First-principles data

With PBE0-D3(BJ)/SMD//B3LYP-D4, we obtain for H3O⁺-assisted hydrolysis of Si(OH)3–OSi(OH)3 (a cluster mimicking SiO2) at the Si–O bond in water (no further explicit waters, etchant at 1 mol/L, associative path) (remark: this method missed its lab check; the change with temperature is unreliable; with so few waters the separated reactants lie too high, so the etchant seems too reactive) a log10 of the Eyring rate constant per bond (s⁻¹) at 80 °C and 1 M etchant of -1.5 and a log10 of the Eyring rate constant per bond (s⁻¹) at 160 °C and 1 M etchant of 1.3. Calculations on an O atom (bonded to 2 In and 1 Ga; 2.79 Å from the defect) at an O vacancy holding one H (charge +1; as H on metal; the missing O was bonded to 3 In and 1 Ga; nearest metals Ga at 1.9 Å, In at 2.2 Å, In at 2.4 Å, In at 2.6 Å and Zn at 3.3 Å) in reduced-density amorphous InGaZnO4 (ρ = 5.53 g cm⁻³) with LAK on r2SCAN geometries (remark: such values missed their lab check; a learned potential made the glass; includes a lasting rearrangement of the glass; the sign means little, as η is near 1) yield a C_Q(¹⁷O) of -4.04 MHz. With r2SCAN+rVV10, we obtain for wurtzite-type Al0.83Sc0.17N with charge-balanced vacancy concentrations of 2.08% on the cation sublattice and 2.08% on the N sublattice (σ = 0, Al39Sc8N47 SQS (one configuration), homogeneous P reversal, wurtzite → h-BN-like → inverted wurtzite) (remark: this method missed its lab check; real films switch at far lower fields) an intrinsic Ec from the steepest slope of the path (forward) of 15.9 MV/cm and a backward intrinsic coercive field (maximum-slope estimate from the switching path) of 18.1 MV/cm. With HSE06 hybrid DFT, we obtain for chromium replacing aluminum in α-Al2O3 (lowest-energy configuration for each charge state) (remark: the supercell may bias an open shell's anisotropy; not checked against measurements) a dE_f/dε for biaxial strain in the (001) plane, tension positive, q = 0 of -82 meV/% and a strain derivative of the defect formation energy under uniaxial tension along [100], charge state 0 of -29 meV/%. Calculations on CH3CH2CH2CH3(ads) → CH3CH2CH2CH2(ads) + H(ads) on hexagonal MoSi2(10-11) (Si termination) with harmonic transition-state theory on optB88-vdW//rev-vdW-DF2 (remark: the same calculation in rev-vdW-DF2 missed its lab check on barriers) yield a base-10 logarithm of the forward reaction rate constant in s⁻¹ at 200 °C of -4.4, a base-10 logarithm of the forward reaction rate constant in s⁻¹ at 300 °C of -1.6, a base-10 logarithm of the forward reaction rate constant in s⁻¹ at 400 °C of 0.4, a common logarithm of the rate constant of the back reaction in s⁻¹ per site, at 300 °C and unit coverages of -2.7 and a base-10 logarithm of the reactive sticking coefficient at 300 °C of -12.7. With PBE0-D3(BJ)//ωB97X-D3(BJ), we obtain for gaseous GeClBr3 (name: tribromochlorogermane) (remark: not checked against measurements) an IP_ad of 10.22 eV, a vertical electron affinity EA_v of 1.27 eV, an EA_adiab of 2.29 eV and a vertical detachment energy of the anion of 3.44 eV. Calculations on molybdenum at an interstitial site in wurtzite AlN in P63mc, #186 with HSE06 hybrid DFT (remark: a lower state may be missing; less sure for a partly filled d or f shell; the host's gap may be too narrow; the guest may have taken a host atom's site; this method missed its lab check) yield a transition level (3+/4+) above Ev of 0.57 eV and a transition level (3+/4+) below Ec of 5.03 eV. With optB88-vdW//r2SCAN+rVV10, we obtain for (tert-butyl)phosphine adsorbed on clean Si(100)-p(2×2) with buckled dimers (simulation cell cross-section 1.18 nm²) (remark: not checked against measurements) a molecular ΔE_ads (negative for binding) of -1.69 eV. Calculations on the reaction [C6H5N]H* + MoCl5 → [C6H5N]MoCl4* + HCl at a full inhibitor layer of aniline (bound by aniline → C6H6N* + H*; 1.4 per nm²), less one molecule per cell, on a-SiO2 in the dried state (surface concentration of free OH: 1.4/nm²) with Si sites that are strained and exposed (1.45 nm² slab cell, gas phase at 10 Pa) with transition-state theory on HSE06-D3(BJ)//r2SCAN+rVV10 (remark: not checked against measurements; one patch of a glass that a learned potential made; the slab has a lower form; with estimated vibrations) yield a log₁₀ of the net reaction rate per surface site (s⁻¹) at 250 °C, side reactions ignored of -10.6, a log₁₀ of the net reaction rate per surface site (s⁻¹) at 400 °C, side reactions ignored of -8.3 and a log₁₀ of the net reaction rate per surface site (s⁻¹) at 550 °C, side reactions ignored of -6.8. Calculations on the gas-phase silylation MoCl4 + Si2H6 → Mo(SiH3)Cl3 + SiH3Cl with CCSD(T)//ωB97X-D3(BJ) (remark: not checked against measurements) yield an enthalpy of reaction at 298 K of -15.5 kJ mol⁻¹. With r2SCAN meta-GGA, we obtain for the metal atom (of those within 4 Å) whose 1s level changes most at an O vacancy (charge +2) in In-Ga-O in the amorphous phase (In:Ga at. ratio 1:1) (remark: such values missed their lab check; a learned potential made the glass; some sites include a lasting rearrangement of the glass) a magnitude of the ⁷¹Ga quadrupole coupling constant C_Q, averaged over 6 sites where the metal is Ga of 18.2 MHz, a minimum absolute ⁷¹Ga quadrupolar coupling constant C_Q among 6 sites where that atom is Ga of 7.8 MHz, a largest magnitude of the ⁷¹Ga quadrupole coupling constant C_Q over 6 sites where the metal is Ga of 25.4 MHz and a 1σ variability of the ⁷¹Ga QCC magnitude (C_Q) among 6 Ga sites of 8.0 MHz. With PBE0-D3(BJ), we obtain for the gas-phase reaction SnMe3(OMe) → SnMe2(OMe) + Me a Sn-C bond length to the leaving ligand in the reactant of 2.142 Å, a total Wiberg-Mayer bond order to the dissociating ligand of 0.86, a relaxed stretching force constant of the bond being broken of 213 N/m, a QTAIM charge of the leaving ligand in the reactant of -0.38 e and an unrelaxed electronic dissociation energy of 327 kJ mol⁻¹. With r2SCAN-D4//ωB97X-D3(BJ), we obtain for the gas-phase dissociative ionization e⁻ + AsCl2(NHtBu) → AsCl2⁺ + NHtBu + 2 e⁻ (remark: not checked against measurements) a thermochemical onset at 0 K of 11.28 eV. With transition-state theory on optB88-vdW//r2SCAN+rVV10, we obtain for the reaction [C2H3O2]* + Ru(EtCp)2 → EtCp* + [C2H3O2]Ru(EtCp)* (Ru(EtCp)2 = bis(ethylcyclopentadienyl)ruthenium) at a full inhibitor layer of acetic acid (bound by AcOH + OH* → C2H3O2* + H2O; 5.7 per nm²), less one molecule per cell, on native oxide of Co metal (wurtzite CoO(0001) model, 5.7 bridging OH groups per nm²) (1.40 nm² slab cell, gas phase at 10 Pa) (remark: not checked against measurements; from a constrained structure, not a true saddle; the final products' energy is unknown; this method nearly closes the oxide's gap; with estimated vibrations) a log₁₀ of the net reaction rate per surface site (s⁻¹) at 150 °C, side reactions ignored of -45.4, a log₁₀ of the net reaction rate per surface site (s⁻¹) at 250 °C, side reactions ignored of -37.0 and a log₁₀ of the net reaction rate per surface site (s⁻¹) at 350 °C, side reactions ignored of -31.3. Calculations on an isolated neutral S–Sr atom pair (strontium projectile, sulfur target at rest, energies in the laboratory system, classical scattering by the repulsive branch of the lowest state identified) with scalar-relativistic r2SCAN (remark: not checked against measurements) yield a −(1/N)(dE/dx)_n at E = 373 eV of 598 eV Å², a −(1/N)(dE/dx)_n at E = 1120 eV of 1050 eV Å², a −(1/N)(dE/dx)_n at E = 3733 eV of 1670 eV Å² and a −(1/N)(dE/dx)_n at E = 11199 eV of 2380 eV Å². With r2SCAN+rVV10, we obtain for a neutral P atom on Ge's site in 2×1-reconstructed clean Ge(001) surface at −3.0% biaxial in-plane strain (periodic surface cell, 1.20 nm²) a bond-averaged d(P–host) for P in the surface atomic layer of 2.39 Å, an average bond length between P in the second atomic layer and its host neighbors of 2.38 Å, a mean length of the P atom's bonds to the host (in the third atomic layer (between the dimer rows)) of 2.40 Å, a mean length of the P atom's bonds to the host (in the third atomic layer (under a dimer row)) of 2.36 Å, a mean length of the P atom's bonds to the host (in the fourth atomic layer (between the dimer rows)) of 2.41 Å and a mean length of the P atom's bonds to the host (in the fourth atomic layer (under a dimer row)) of 2.37 Å. With ωB97X-D3(BJ), we obtain for gaseous NiOI (name: iodooxonickel) a zero-point energy EZP of 0.052 eV. With RPBE//rev-vdW-DF2, we obtain for the reaction CH2N* → HCN* + H* on Al-terminated Al3Ti(110) (remark: not checked against measurements) a ΔE of reaction with adsorbates at infinite separation of 0.87 eV. With ωB97M-V//ωB97X-D3(BJ), we obtain for gaseous YCl(NEtMe) (name: chloro(ethylmethylamido)yttrium) (remark: not checked against measurements) an adiabatic ionisation energy to the rearranged cation of 5.52 eV. With HSE06 hybrid DFT, we obtain for complex of one oxygen vacancy and 2 hydrogen atoms near the a-SiO2/a-InGaZnO4 interface (0.8 Å into the a-InGaZnO4 from interface 1) (remark: one site in one model; the passivant doesn't stay bonded at the defect) a net spin polarization N↑ − N↓ in charge state +3 of 1 μB and a largest atomic Hirshfeld spin population, on In, charge state +3 of 0.51 μB. With rev-vdW-DF2, we obtain for Mo(NMe2)4 adsorbed on Co(0001), with a full layer of H in fcc hollows (undissociated, 1.19 molecules/nm²) (remark: not checked against measurements) an energy of adsorption, negative when adsorption is favorable of -1.21 eV. With LAK on r2SCAN geometries, we obtain for an In atom (bonded to 7 O; 3.87 Å from the defect) at an O vacancy holding two H (charge 0; as two H on metals; the missing O was bonded to 1 In and 2 Ga; nearest metals Ga at 1.8 Å, In at 2.2 Å, Ga at 2.5 Å, Ga at 2.9 Å and Ga at 3.5 Å) in In-Ga-O in the amorphous phase (In:Ga at. ratio 3:1) (remark: such values missed their lab check, which had only other elements; a learned potential made the glass) a QCC C_Q for In-115 of 258 MHz. With RPBE, we obtain for N solute at the (11-22)[1-100] symmetrical tilt grain boundary in hcp Ru (area per solute atom of 0.95 nm²) (remark: the same calculation in r2SCAN missed its lab check) an E_seg at the most stable segregation site, relative to an interstitial site in bulk Ru (negative if bound) of -0.63 eV. With HSE06 + Boltzmann transport with a constant mean free path, we obtain for beta-Bi2Pd (relaxed using the r2SCAN functional) (remark: the same calculation in r2SCAN missed its lab check; without dispersion, so weakly bound layers or chains may lie too far apart; the lattice has imaginary phonons at 295 K in one or more functionals) a normal Hall coefficient at 295 K (low field along a, negative for n-type conduction) of -2.24 ×10⁻¹⁰ m³/C, an ordinary part of the weak-field Hall coefficient at 295 K for H//c (RH < 0 if electron-like) of -2.90 ×10⁻¹⁰ m³/C and a low-field ordinary Hall constant at 295 K, averaged over field directions (positive if hole-like) of -2.46 ×10⁻¹⁰ m³/C.